{"formula": "V4Co3Ni5Sn4", "sg": "P-43m", "xc": "DFT (PBE)", "remark": "doubtful: the cell and its end members may not have kept one structure", "ΔE_mix vs. Fm-3m VCo2Sn and Fm-3m VNi2Sn [meV per atom]": 19.75}